r2SCAN gives Li2TlAl (F-43m, No. 216) a bulk modulus B of 41 GPa.
r2SCAN+rVV10 predicts that Ga5Al10Sb8As7 (C2, No. 5) has a bulk modulus B of 65 GPa.
r2SCAN gives Fe5CoB2 (Pmn21, No. 31) a bulk modulus B of 206 GPa.
r2SCAN+U predicts that Bi2FeScO6 (P21) has a bulk modulus B of 93 GPa.
r2SCAN gives BeAl4S7 (C2, No. 5) a bulk modulus B of 51 GPa.
r2SCAN predicts that Lu2CrTh3O12 (Cmmm, No. 65) has a bulk modulus B of 172 GPa.
r2SCAN predicts that B4As3P (Pmn21, No. 31) has a bulk modulus B of 148 GPa.
r2SCAN+rVV10 gives K2Cu3Se3 (P63/mcm, No. 193) a bulk modulus B of 37 GPa.